Task: estimate the DFT (PBEsol) result for AgCrTeF2 (space group P4/mmm, no. 123) (↑↑↓) (remark: doubtful).
Answer: energy relative to the ferromagnetically initialized state 52.57 meV per Cr atom

Task: estimate the DFT-LDA result for CrNiSi (space group Pnma, no. 62) (90° spin-spiral state) (remark: doubtful: it includes the strain energy of another functional's geometry).
Answer: energy relative to the ferromagnetically initialized state 22.57 meV per Cr atom